Calculated properties

the 180° domain wall parallel to (11$\bar{2}$0) in Zn$_{0.833}$Be$_{0.167}$O (wurtzite, P6_3mc) (the armchair inversion boundary, one random arrangement of 240 sites) was studied in HSE06 on r2SCAN+rVV10 geometries (remark: not checked against measurements), where its areal energy density of the domain wall equals 191 mJ/m² and its mean DW migration barrier, planar wall, per step equals 160 mJ/m².

the 180° domain wall parallel to (10$\bar{1}$0) in Al$_{0.741}$Zn$_{0.130}$Ti$_{0.130}$N (wurtzite, P6_3mc) (the zigzag inversion boundary IDB*, one random arrangement of 216 sites) was studied in PBEsol on r2SCAN+rVV10 geometries (remark: not checked against measurements), where its areal energy density of the domain wall equals 189 mJ/m² and its mean DW migration barrier, planar wall, per step equals 354 mJ/m².